Simulation summary

formula, system, theory, result
monoclinic HfO₂, "Sc_{Hf}–F_{O} center, charge -1, spin 1/2, on the O site with 3 Hf at a mean 2.08 Å, about C1 symmetry, nucleus: Sc with 6 O at 2.05 to 2.31 Å and 1 F at 2.19 Å, part of the defect, 4.21 Å from the atom with the most spin", DD-PBE0 on HSE06 geometries, local spin population from Voronoi analysis 0.001 electrons
4H-SiC, "Ti_{Si}–F_{C} center, 4H polytype, charge 0, spin 1/2, on the hexagonal site of Si and the quasi-cubic site of C, about Cs symmetry, nucleus: Si with 4 C at 1.88 to 1.90 Å, 5.21 Å from the atom with the most spin, mean of 2 alike", HSE06, local spin population from Voronoi analysis 0.011 electrons; s-orbital spin population in the atom's PAW sphere 0.002 electrons; PAW-sphere p spin population of the atom 0.003 electrons; d-orbital spin population in the atom's PAW sphere 0.002 electrons